DFT results

A sheet of Sb2SSe2 was studied in r2SCAN+D3(BJ), where its electron affinity (EA) equals 4.76 eV.

Within rVV10, a sheet of BSe is found to have an electron affinity (EA) of 3.12 eV.

An atomically thin sheet of LaFI$_{2}$ (two layers, parallel, I over I) was studied in HSE12, where its electron affinity (EA) equals 3.29 eV.

Within HSEsol, an atomically thin sheet of ordered GaTe$_{0.5}$Se$_{0.5}$ (two layers, turned 180°, Se over a hollow) (remark: doubtful) is found to have an electron affinity (EA) of 3.64 eV.